Calculated properties

DFT (r2SCAN) run on orthorhombic PtSi (Pnma, orthorhombic) finished: net magnetic moment μ = 0.00 μB per atom
DFT (r2SCAN) run on RaY2F8 (C2/m, monoclinic) finished: net magnetic moment μ = 0.00 μB per atom
DFT (r2SCAN) run on B2 TiNi (Pm-3m, cubic) finished: net magnetic moment μ = 0.00 μB per atom
r2SCAN+rVV10 run on Hf2Se3 (Cc) finished: net magnetic moment μ = 0.00 μB per atom
DFT (r2SCAN) run on Dy2MgSi2 (P4/mbm, tetragonal) (remark: 4f moments left out) finished: net magnetic moment μ = 0.00 μB per atom
r2SCAN+rVV10 run on In2TeS2 (I41md, tetragonal) finished: net magnetic moment μ = 0.00 μB per atom
DFT (r2SCAN) run on Ba3SrLu2Bi2O12 (P-4m2) finished: net magnetic moment μ = 0.00 μB per atom
DFT (r2SCAN) run on Sc2OsAl (P4/mmm, tetragonal) finished: net magnetic moment μ = 0.00 μB per atom
DFT (r2SCAN) run on InSb4Te7 (P-3m1, trigonal) finished: net magnetic moment μ = 0.00 μB per atom
hybrid DFT (HSE06) run on Sr9Sn3N2 (P-3m1, trigonal) finished: net magnetic moment μ = 0.07 μB per atom
DFT (r2SCAN) run on BaLaMgRuO6 (F-43m, cubic) finished: net magnetic moment μ = 0.00 μB per atom
vdW-DF-cx run on Hg3SeS2 (C2) finished: net magnetic moment μ = 0.00 μB per atom
rev-vdW-DF2 run on ZrGeTe (P4/nmm, tetragonal) finished: net magnetic moment μ = 0.00 μB per atom
DFT (r2SCAN) run on Sr3TaAs3O (Pnma) finished: net magnetic moment μ = 0.00 μB per atom
DFT (r2SCAN) run on KPd6Se2 (R-3m, rhombohedral) finished: net magnetic moment μ = 0.00 μB per atom
DFT (r2SCAN) run on TiP-type ZrAs finished: net magnetic moment μ = 0.00 μB per atom